First-principles data

| formula | symmetry | system | theory | remark | substitutional energy [eV] |
|---|---|---|---|---|---|
| ordered SnS0.5SeTe0.5 | C2/m, #12 | Cl dopant on a Te site, sublattice concentration 1/4 | SG4 | - | -1.18 |
| Y6PdNi | Pmc2_1, #26 | Ti dopant on an Y site (site 2 of 4), sublattice concentration 1/24 | r2SCAN+rVV10 | doubtful: the cells may be in different spin or electronic states, so their differences needn't come from the stated change | 0.87 |
| Zr6NbMoC8 | C2/m, #12 | P dopant on a C site (site 2 of 4), sublattice concentration 1/24 | PET-OMat-S (machine-learned potential) | doubtful: the cells may differ in a second way, such as a distortion that only some of them made, so their differences needn't come from the stated change | 0.26 |
| Y2Ir3AuSi4 | C222, #21 | Ge dopant on a Si site (site 2 of 3), sublattice concentration 1/12 | SOGGA | doubtful: it includes the strain energy of another functional's geometry | 0.74 |
| CuAsTe3 | P2_1, #4 | S dopant on an As site, sublattice concentration 1/8 | PBEsol | - | 0.39 |
| Mg4Sc3Ag | P4/mmm | Cd substituting for Sc (14-fold site), 1 in 12 | PBEsol | - | -0.20 |
| La3AgSnS7 | P63 | Br substituting for S (site 3 of 3), 1 in 28 | r2SCAN | doubtful: a missing or small moment may come from starting with too little spin, or none | 1.07 |
| Sr2Ru2O7 | I41/amd | Cl substituting for O (next to 4 Sr), 1 in 28 | MACE-MPA-0 (machine-learned potential) | - | 1.57 |
| SrCa2WN4 | Pmn2_1, #31 | Ag dopant on a Sr site, sublattice concentration 1/4 | BLYP | doubtful: it includes the strain energy of another functional's geometry | 4.82 |
| Al2CS | P-4m2, #115 | Zn dopant on an Al site, sublattice concentration 1/16 | WC | doubtful: it includes the strain energy of another functional's geometry | 2.41 |
| Mg3Pb5S7Se | Cm, #8 | Te dopant on a S site (site 7 of 7), sublattice concentration 1/21 | PBEsol | - | 0.93 |
| AuAg7 | Fm-3m, #225 | Mg dopant on an Ag site (next to 12 Ag), sublattice concentration 1/28 | HSE06 | - | -0.60 |
| ZrPd2Si2 | I4/mmm, #139 | Ge dopant on a Si site, sublattice concentration 1/10 | r2SCAN | - | 0.55 |
| Sn6SiO8 | I-4m2, #119 | Pt dopant on a Sn site, sublattice concentration 1/12 | SG4 | - | 3.80 |
| BaBiBS4 | P-1 | In substituting for B, 1 in 6 | mBEEF | doubtful: it includes the strain energy of another functional's geometry | 1.33 |
| Ga2Al3N3P2 | R3m | Si substituting for P (next to 1 Al and 3 Ga), 1 in 8 | r2SCAN | doubtful | 1.80 |
| Zr3Co2Ga4 | P-6 | Ir substituting for Co (next to 3 Ga and 6 Zr), 1 in 6 | HSE06 | - | -1.76 |
| Rh3Pd | P4/mmm, #123 | Ir dopant on a Rh site (next to 12 Rh), sublattice concentration 1/24 | HSE06 | - | -0.21 |
| Na2LiAu3 | P6_3/mmc, #194 | K dopant on a Na site, sublattice concentration 1/12 | r2SCAN+SOC | doubtful: it includes the strain energy of another functional's geometry | 0.50 |
| Ag2Al2S3Te | C2 | As substituting for S (site 1 of 2), 1 in 12 | PBEsol | - | 2.00 |
| Ge5Si4C | Imm2, #44 | Ga dopant on a Si site (site 1 of 4), sublattice concentration 1/20 | r2SCAN+SOC | doubtful: it includes the strain energy of another functional's geometry | -0.02 |
| AgCu7 | Fmmm, #69 | Zn dopant on an Ag site, sublattice concentration 1/4 | PET-OMAD-S (machine-learned potential) | - | -0.67 |
| GeSi4 | I41/a | P substituting for Ge, 1 in 8 | OFR2 | doubtful: it includes the strain energy of another functional's geometry | 0.37 |
| MgCd2Se3 | P1, #1 | Bi dopant on a Se site (site 1 of 6), sublattice concentration 1/12 | HSE06 | doubtful: it includes the strain energy of another functional's geometry | 3.37 |
| Mn2CoAl | F-43m, #216 | Zr dopant on a Mn site (next to 4 Co and 4 Mn), sublattice concentration 1/16 | r2SCAN | - | -0.19 |
| Hf2TaS5Te | P1, #1 | N dopant on a S site (site 2 of 5), sublattice concentration 1/20 | HSE06+D3(BJ) | doubtful: it includes the strain energy of another functional's geometry | 0.50 |
| CaTi2O4 | Cmcm, #63 | Sb dopant on a Ti site, sublattice concentration 1/12 | r2SCAN+SOC | doubtful: it includes the strain energy of another functional's geometry | 6.73 |
| Ga2SiS | I-42d, #122 | In dopant on a Ga site, sublattice concentration 1/20 | PBEsol | - | 0.35 |
| Ga5AlSb6 | Pmm2, #25 | Pb dopant on an Al site, sublattice concentration 1/4 | LDA | doubtful: it includes the strain energy of another functional's geometry | 1.10 |
| Ta2W3TiC6 | P4mm, #99 | N dopant on a C site (next to 4 Ta and 2 W), sublattice concentration 1/24 | PET-MAD-S 1.6 (machine-learned potential) | - | -0.74 |
| dimanganese nitride | P-31m, #162 | O dopant on a N site (site 1 of 2), sublattice concentration 1/9 | r2SCAN | - | -0.69 |
| WO3 | Pbcn | Te substituting for W, 1 in 8 | HSE06 | doubtful: two programs disagree under PBEsol | 5.72 |